Calculated properties

Q: What does HSE06 hybrid DFT give for SnCd2STe2 (P-3m1) (remark: doubtful: it includes the strain energy of another functional's geometry)?
A: The heat of formation is -0.36 eV per atom.